## C14H10Br2Cu2N4 (P21/c)
r2SCAN+rVV10 results
m_h* (DOS): 12 m_0
effective density of states in the valence band at 300 K: 1e+21 per cm³
energy spacing of the two uppermost valence bands: 0.00 eV

## monoclinic SbNS (P21/c)
r2SCAN+rVV10 results
m_h* (DOS): 3.6 m_0
effective density of states in the valence band at 300 K: 1.7e+20 per cm³
energy spacing of the two uppermost valence bands: 0.00 eV

## ZrS3 (P21/m)
r2SCAN+rVV10 results
m_h* (DOS): 2.2 m_0
effective density of states in the valence band at 300 K: 8.2e+19 per cm³
energy spacing of the two uppermost valence bands: 0.00 eV

## CuP2Se (Pbca)
r2SCAN+rVV10 results
m_h* (DOS): 1.4 m_0
effective density of states in the valence band at 300 K: 4e+19 per cm³
energy spacing of the two uppermost valence bands: 0.00 eV

## monoclinic NiS6F2 (C2/m)
r2SCAN+rVV10 results
m_h* (DOS): 3.1 m_0
effective density of states in the valence band at 300 K: 1.3e+20 per cm³
separation of the two highest valence bands in the VBM spin channel: 0.06 eV

## Ni2CoCl6 (C2/m)
r2SCAN+U+rVV10 results
m_h* (DOS): 5.4 m_0
effective density of states in the valence band at 300 K: 3.2e+20 per cm³
separation of the two highest valence bands in the VBM spin channel: 0.01 eV

## orthorhombic CoHPO3·H2O (Pca21)
r2SCAN+U+rVV10 results
m_h* (DOS): 11 m_0
effective density of states in the valence band at 300 K: 9.2e+20 per cm³
separation of the two highest valence bands in the VBM spin channel: 0.00 eV

## triclinic TeSe3O (P1)
r2SCAN+rVV10 results
m_h* (DOS): 1.9 m_0
effective density of states in the valence band at 300 K: 6.6e+19 per cm³
energy spacing of the two uppermost valence bands: 0.22 eV